Calculated properties

Q: What does DFT-r2SCAN give for full-Heusler MgPd2Sb?
A: The unscreened plasma energy of the conduction electrons is 5.83 eV, the energy of the lowest plasmon mode is 15.87 eV, the solar absorptance of an opaque sample is 43 %, the luminous transmittance T_lum for a 10 nm thin film is 27 % and the absorptive part ε_2 of the interband dielectric function averaged from 800 to 2500 nm is 14.

Q: What does r2SCAN+rVV10 give for monoclinic BGGS in C2/c, monoclinic?
A: The electric field gradient (EFG) V_zz at barium nuclei is -6.79 ×10²¹ V/m², the Ba quadrupolar asymmetry parameter η_Q is 0.96, the abs(C_Q) for Ba is 38.8 MHz, the highest NQR transition frequency for Ba is 22.1 MHz, the electric field gradient (EFG) V_zz at gallium nuclei is -4.51 ×10²¹ V/m² and the Ga quadrupolar asymmetry parameter η_Q is 0.63.

Task: estimate the DFT-r2SCAN result for tetragonal intermetallic Pd3CuAu12 in P4/mmm, tetragonal.
Answer: C_abs/V of a small sphere in water (400–700 nm) 22 μm²/μm³ and C_abs/V of a small sphere in water (700–1350 nm) 4.9 μm²/μm³

Task: estimate the DFT-r2SCAN result for orthorhombic intermetallic CaPd2Au5 in Pbam, orthorhombic.
Answer: Bader volume averaged over Ca sites 11.3 Å^3, Bader volume averaged over Pd sites 17.1 Å^3 and Bader volume averaged over Au sites 19.2 Å^3

Task: estimate the r2SCAN+rVV10 result for monoclinic GeKLaSe4 in P21, monoclinic.
Answer: formation energy relative to the convex hull 0.0 meV/atom, E_coh per atom 4.24 eV per atom and crystallographic density D_x 4.56 g/cm3

Q: What does DFT-r2SCAN give for Nb2FeSi2 in Immm?
A: The bulk modulus is 200 GPa.

Q: What does DFT-r2SCAN give for rhombohedral Cu3Si2 (copper silicide) in R-3m, rhombohedral?
A: The average volume per atom is 12.2 Å³ per atom.

Q: What does DFT-r2SCAN give for trigonal ZnBeS2 (zinc beryllium sulfide) in P3m1, trigonal?
A: The electron band mass is 0.52 m₀.